DFT results

LiLuS2 in R-3m
functional: r2SCAN
E_form: -2.09 eV atom⁻¹

CrRuO₄ in P2/c
functional: PBE+U
ρ_calc: 5.80 g/cm3

Cs6AuBiF2 in Fm-3m
functional: r2SCAN
E_form: -1.41 eV atom⁻¹

Cs₂MnCrO₄ in I-4
functional: r2SCAN
conduction band edge spin splitting: 0.84 eV

K2NiMnCl6 in P4/m
functional: r2SCAN+U
E_form: -1.70 eV atom⁻¹

Ce₃Ga₂ in P4₂/mnm
functional: PBE
volume: 25.3 Å³/atom

NaI·H₂O in Pmma
functional: r2SCAN+rVV10
calculated minimum direct band gap: 4.33 eV

TaW₂Os in P4₂/mmc
functional: r2SCAN
ρ_calc: 19.19 g/cm3
cohesive energy: 8.10 eV atom⁻¹
electronic DOS g(EF): 0.78 per eV per atom